Computed values

compound, symmetry, case, functional, density of electronic states g(E) within roughly 0.4 eV on either side of the Fermi level [states/eV per atom]
Nb₆VPd, "I4/mmm, tetragonal", "Ta-on-vanadium substitution, 1 in 4", r2SCAN, 0.966